Computed values

According to SevenNet-l3i5 (machine-learned potential), Ba2Sn3O8 (C2/m) (remark: without LO-TO splitting) has a highest phonon wavenumber at q = 0 (without LO–TO splitting) of 581 cm⁻¹.

According to DFT (r2SCAN), Mg6S5Se (P-3m1) has a reciprocal of the direction-averaged inverse hole effective mass of 0.549 m_e.

According to PET-OMat-S (machine-learned potential), ZrAuGa2 (P4/mmm) has a volume of 18 Å^3/atom.

At the hybrid DFT (HSE06) level, HfTaAu (P4/nmm) shows an average DOS within approximately ±0.2 eV of the Fermi level of 0.523 states/eV per atom.